Computed values

Compound	Space group	Method	Lowest Γ-point optical vibrational wavenumber [1/cm]	Frequency of the highest optical mode at q = 0 neglecting LO–TO splitting [1/cm]
Mg₂Y₃Sr	P6/mmm	DFT (PBEsol)	-53	246